First-principles data

| Compound | Symmetry | Case | Functional | Remark | γ_surf [J m-2] | lab value |
|---|---|---|---|---|---|---|
| tetragonal Hf2Ir | I4/mmm, No. 139 | (001) surface plane, 10.4 Å thick layer | GGA-PBEsol | - | 2.2 | - |
| monoclinic Co2Ge3O8 | C2/m, No. 12 | (110) surface plane, 14.7 Å thick layer | GGA-PBEsol | - | 1.1 | - |
| trigonal KMgSbCl6 | P312, No. 149 | (11-20) surface plane, 13.4 Å thick layer | HSE | - | 0.1 | - |
| monoclinic Ag2CuIn4 | C2/m, No. 12 | (001) surface plane, 10.5 Å thick layer | r²SCAN+SOC | doubtful: it includes the strain energy of another functional's geometry | 0.7 | - |
| LaNi4Ge2 | I4/mcm | (101) surface, 13.1 Å film | HSE | doubtful: it includes the strain energy of another functional's geometry | 1.5 | - |
| tetragonal YNiP2 | I-4m2, No. 119 | (100) surface plane, 9.4 Å thick layer | r²SCAN | - | 1.7 | - |
| Y3Co | Pnma | (100) surface, 10.3 Å film | GGA-PBEsol | - | 1.2 | - |
| NaCl-type ThN | - | (001) surface plane, 7.7 Å thick layer | GGA-PBEsol | - | 1.4 | - |
| tetragonal HfNb4N5 | I4/m, No. 87 | (100) surface plane, 10.5 Å thick layer | HISS | doubtful: it includes the strain energy of another functional's geometry | 2.0 | - |
| rhombohedral La2SbSe | R-3m, No. 166 | (11-20) surface plane, 4.4 Å thick layer | TM | doubtful: it includes the strain energy of another functional's geometry | 1.0 | - |
| PdAuNiSn2 | P3m1 | (11-20) surface, 6.5 Å film | HSE | doubtful: it includes the strain energy of another functional's geometry | 0.9 | - |
| hexagonal Mg4Pt2GaSi | P-6m2, No. 187 | (11-20) surface plane, 10.8 Å thick layer | HSE | doubtful: it includes the strain energy of another functional's geometry | 1.2 | - |
| BeZnGe2As4 | I-42m | (100) surface, 13.8 Å film | r²SCAN | - | 1.0 | - |
| rhombohedral La4ZnAl2 | R-3m, No. 166 | (10-11) surface plane, 8.9 Å thick layer | HISS | doubtful: it includes the strain energy of another functional's geometry | 1.0 | - |
| monoclinic NdY3S6 | P21/m, No. 11 | (001) surface plane, 10.6 Å thick layer | r²SCAN | doubtful: it includes the strain energy of another functional's geometry | 1.0 | - |
| trigonal KCrS2 | P-3m1, No. 164 | (10-10) surface plane, 12.4 Å thick layer | SCAN+rVV10 | doubtful: it includes the strain energy of another functional's geometry | 0.6 | - |
| orthorhombic LaScC | Pmmn, No. 59 | (010) surface plane, 4.6 Å thick layer | HSE | doubtful: it includes the strain energy of another functional's geometry | 0.9 | - |
| orthorhombic TaRh2 | Cmcm, No. 63 | (001) surface plane, 7.8 Å thick layer | HSE | doubtful: it includes the strain energy of another functional's geometry | 2.7 | - |
| monoclinic YP5 | P21/m, No. 11 | (001) surface plane, 10.3 Å thick layer | r²SCAN | - | 1.6 | - |
| La3ZnN | R-3c | (11-20) surface, 3.5 Å film | SevenNet-l3i5 (machine-learned potential) | - | 0.6 | - |
| MgNb2Rh3 | P4/mmm | (110) surface, 8.3 Å film | HISS | doubtful: it includes the strain energy of another functional's geometry | 2.2 | - |
| hexagonal Y4SnC2Bi | P-6m2, No. 187 | (11-20) surface plane, 9.0 Å thick layer | DFT-LDA | doubtful: it includes the strain energy of another functional's geometry | 1.4 | - |
| trigonal Sr3As2 | P-3m1, No. 164 | (0001) surface plane, 20.2 Å thick layer | GGA-PBEsol | - | 0.4 | - |
| tetragonal CdGeN2 | I-42d, No. 122 | (110) surface plane, 3.5 Å thick layer | r²SCAN | - | 1.4 | - |
| trigonal TaCrN | P31m, No. 157 | (10-10) surface plane, 4.4 Å thick layer | SevenNet-0 (machine-learned potential) | - | 2.2 | - |
| rhombohedral Ti2GaN | R3m, No. 160 | (11-20) surface plane, 5.9 Å thick layer | HSE | doubtful: it includes the strain energy of another functional's geometry | 2.2 | - |
| rhombohedral Hf4C3 | R-3m, No. 166 | (11-20) surface plane, 8.2 Å thick layer | DFT-LDA | doubtful: it includes the strain energy of another functional's geometry | 3.4 | - |
| PdZn5 | Amm2 | (110) surface, 5.8 Å film | PET-OMat-S (machine-learned potential) | - | 0.9 | - |
| Ca2CdO3 | Immm | (001) surface, 10.0 Å film | r²SCAN | - | 1.6 | - |
| trigonal Y2ZnGa3 | P3m1, No. 156 | (11-20) surface plane, 8.7 Å thick layer | r²SCAN | - | 1.3 | - |
| cubic Cr | Im-3m, No. 229 | (311) surface plane, 6.4 Å thick layer | ADP (force field) | - | 2.3 | Cr (Im-3m): mean surface energy 2.3 J/m² (solid-vapor, at the melting point) |
| cubic Ti3Ga2N | P4132, No. 213 | (001) surface plane, 5.1 Å thick layer | r²SCAN+rVV10 | doubtful: it includes the strain energy of another functional's geometry | 2.4 | - |